First-principles data

Formula, Symmetry, Case, Functional, Remark, Result
TaSi2, P6222, "dissolved Au, rich limits set by the pure elements or spontaneous vacancies, ignoring other compounds", PBEsol on r²SCAN geometries, the same calculation in r2SCAN missed its lab check, "activation energy for Si-vacancy-mediated diffusion at equilibrium under Ta-rich conditions, referenced to the most stable site 2.30 eV; Si-rich equilibrium activation enthalpy of diffusion via V_Si, with its most stable site as the zero of energy 3.17 eV"
TiSi2, Fddd, "dissolved Al, rich limits set by the pure elements or spontaneous vacancies, ignoring other compounds", PBEsol on r²SCAN geometries, the same calculation in r2SCAN missed its lab check, "activation energy for Si-vacancy-mediated diffusion at equilibrium under Ti-rich conditions, referenced to the most stable site 2.62 eV; Si-rich equilibrium activation enthalpy of diffusion via V_Si, with its most stable site as the zero of energy 3.63 eV"